Calculated properties

r²SCAN+rVV10 run on CH on ZrSeS (remark: unreliable, as it has next to no gap) finished: binding energy = 13.6 meV/Å², spacing = 2.73 Å, interface dipole = -0.409 eV
r²SCAN+rVV10 with HSE06 band edges run on P63/mmc MoS2(0001) on Pbcn CaB2O4(001) finished: valence offset (film less substrate) = 1.42 eV, conduction offset (film less substrate) = -4.36 eV
r²SCAN+rVV10 run on P63/mmc Ta2GaC (0001) grown on R-3c Zr3O (0001) finished: work of separation = 4.60 J/m², shortest distance across = 2.80 Å, contact potential = 0.636 eV
r²SCAN+rVV10 run on single-layer TiS3/Pb (111) finished: unrelaxed work of separation = 0.500 J/m², spacing = 3.23 Å, work function of the contact = 3.81 eV, change of vacuum level on adding the sheet = 1.13 eV
r²SCAN with HSE06 band edges run on RuAl on AlGaAs2(110) (remark: this method failed a lab check: a barrier's change between two contacts on one III–V crystal; this method failed a lab check: a barrier's change between two nitrides or other such compounds on Si or Ge) finished: electron barrier = 0.837 eV, hole barrier = 0.902 eV
r²SCAN+rVV10 run on Fm-3m Ag (110) grown on Fd-3m Y2Ti2O7 (110) (remark: this method failed a lab check: work of separation) finished: work of separation = 0.619 J/m²
r²SCAN+rVV10 with HSE06 band edges run on film of P-3m1 PtSe2 (0001) on Fm-3m BaS (100) (remark: this method failed a lab check: a barrier's change between two metals on one substrate) finished: electron barrier = 2.17 eV, hole barrier = 0.896 eV
r²SCAN+rVV10 run on I-4 ZnGa2S4(100) on Ia-3 In2O3(100) finished: work of separation = 1.21 J/m², shortest distance across = 1.83 Å, interface dipole = -0.299 eV
HSE06+SOC run on interface of CdS0.25Te0.75 with Cd0.4375Mg0.5625Te, strained to Cd0.9375Mg0.0625Te (001) finished: electron barrier from the first layer into the second = 0.778 eV, hole barrier from the first layer into the second = 0.302 eV, calculated first layer's gap = 1.06 eV, calculated second layer's gap = 2.14 eV
r²SCAN+rVV10 run on Pnma CsPbBr3 (010) grown on Pna21 CdP2 (100) finished: work of separation = 0.504 J/m², shortest distance across = 2.75 Å, interface dipole = 0.328 eV
r²SCAN+rVV10 run on Pm-3m LaPd3 (111) grown on 4H SiC (10-10) (remark: this method failed a lab check: work of separation) finished: work of separation = 2.85 J/m²
HSE06+SOC run on Zn0.375Cd0.625S0.0625Se0.9375/Al0.6875Ga0.3125As0.5Sb0.5 on ZnS0.25Te0.75(110) (remark: this method failed a lab check: barrier for electrons) finished: electron barrier from the first layer into the second = 0.983 eV
r²SCAN+rVV10 with HSE06 band edges run on R3c BiFeO3(11-20) on Fd-3m Si(110) finished: valence offset (film less substrate) = -2.19 eV, conduction offset (film less substrate) = 0.0754 eV
r²SCAN+rVV10 run on Im-3m Nb (100) grown on P42/mnm SnO2 (110), coincidence cell 2 (remark: this method failed a lab check: work of separation) finished: work of separation = 3.36 J/m²
r²SCAN run on orthorhombic N4 Sc3 Ti1 [Cmmm, No. 65] finished: volume = 10.8 Å³ per atom
r²SCAN+rVV10 run on Fm-3m VH2 (111) grown on Pnma Ba3GeO (010) finished: shortest distance across = 1.77 Å, interface dipole = 2.52 eV
r²SCAN run on film of AlLa on a-HfO2 (remark: a learned potential made the glass; this method failed a lab check: effective work function on HfO₂) finished: effective work function = 3.25 eV
r²SCAN+rVV10 run on P-3m1 La2O3 (0001) grown on R-3m RbErO2 (0001) finished: work of separation = 0.209 J/m², shortest distance across = 3.31 Å, interface dipole = 0.373 eV
r²SCAN+rVV10 run on I4/mmm In (101) grown on Cmcm CaAg (001) finished: work of separation = 1.59 J/m², shortest distance across = 2.80 Å, contact potential = 0.764 eV
r²SCAN+rVV10 with HSE06 band edges run on Im-3m Li(100) on C2/m MgV2O6(10-1) (remark: this method failed a lab check: a barrier's change between two metals on one substrate) finished: electron barrier = 0.431 eV, hole barrier = 3.55 eV
r²SCAN+rVV10 with HSE06 band edges run on film of Fm-3m Cu (100) on I4/mmm Ba2ZrS4 (001) (remark: this method failed a lab check: a barrier's change between two metals on one substrate) finished: electron barrier = -0.863 eV, hole barrier = 2.23 eV
r²SCAN+rVV10 run on P63/mmc Zr (0001) grown on P63/mmc Zr2InN (0001) finished: work of separation = 3.95 J/m², shortest distance across = 3.26 Å, contact potential = -0.209 eV
r²SCAN+rVV10 with HSE06 band edges run on film of Fm-3m NbN (100) on I-42d CdGeAs2 (101) (remark: this method failed a lab check: a barrier's change between two metals on one substrate) finished: electron barrier = 0.111 eV, hole barrier = 0.343 eV
r²SCAN+rVV10 with HSE06 band edges run on Pna21 ZnCl2(010) on P-4m2 InGaSb2(100) [zincblende (110)], fit 3 finished: valence offset (film less substrate) = -3.12 eV, conduction offset (film less substrate) = 2.33 eV
r²SCAN+rVV10 run on P63/mmc AgCoO2 (10-10) grown on F-43m InP (110) finished: work of separation = 1.02 J/m², shortest distance across = 2.16 Å, interface dipole = 0.184 eV
r²SCAN with hybrid band edges run on a-Zr0.8Al0.2O1.9/GaN stack (remark: a learned potential made the glass) finished: hole barrier = 0.987 eV
r²SCAN+rVV10 with HSE06 band edges run on P2/c YTaO4 (010) on top of Pnnm InS (100) finished: valence offset (film less substrate) = -3.04 eV, conduction offset (film less substrate) = 0.703 eV
r²SCAN+rVV10 run on Cmc21 Zn2PN3 (100) grown on Pbca HfO2 (011), coincidence cell 2 finished: work of separation = 1.60 J/m², shortest distance across = 1.95 Å, interface dipole = 0.598 eV
an optimally tuned hybrid (PBE-based) run on chalcopyrite copper aluminum ditelluride finished: tuned share of exact exchange at short range = 25.9 %, spread of the Wannier function that it's tuned on = 5.15 Å²
r²SCAN+rVV10 with HSE06 band edges run on Fd-3m Ge (111) on top of P63/mmc InGaO3 (0001), coincidence cell 2 finished: valence offset (film less substrate) = 3.57 eV, conduction offset (film less substrate) = 0.945 eV
r²SCAN+rVV10 run on P63/mmc ZrNi3 (10-11) grown on Im-3m W (110), coincidence cell 3 finished: work of separation = 5.31 J/m², shortest distance across = 2.37 Å, contact potential = -0.274 eV
r²SCAN+rVV10 run on P63/mcm Zr5Ge3 (10-10) grown on F-43m CdTe (110) finished: shortest distance across = 2.82 Å, interface dipole = -0.716 eV